Computed values

Calculations on a (111)-oriented surface of chromium monoxide (Cccm, orthorhombic) (top layer O, then 2 Cr, from the bulk band edges) with r²SCAN+U yield an electron affinity (EA) of 2.98 eV.